Simulation summary

We ran PBE0-D3(BJ)//ωB97X-D3(BJ) on the gas-phase dissociative ionization e⁻ + SeO2F2 → SeO2F + F⁺ + 2 e⁻ (remark: not checked against measurements) and found that its thermodynamic energy threshold E_thr at 0 K is 20.66 eV.
When the fragmentation of gaseous PtO(OH)₂ into PtO(OH) and OH⁻ upon electron capture is calculated with CCSD(T)//ωB97X-D3(BJ) (remark: not checked against measurements; some of this molecule's thresholds have a large triples correction; spin-contaminated), the thermodynamic energy threshold E_thr at 0 K is 0.49 eV.
We ran CCSD(T)//ωB97X-D3(BJ) on the gas-phase dissociative electron attachment e⁻ + GaH2(NHtBu) → GaH2 + NHtBu⁻ (remark: not checked against measurements) and found that its thermodynamic energy threshold E_thr at 0 K is 3.03 eV.
When the gas-phase dissociative ionization e⁻ + Si(CH2tBu)F3 → SiF3 + CH2tBu⁺ (rearranged) + 2 e⁻ is calculated with ωB97M-V//ωB97X-D3(BJ) (remark: not checked against measurements), the thermodynamic energy threshold E_thr at 0 K is 10.68 eV.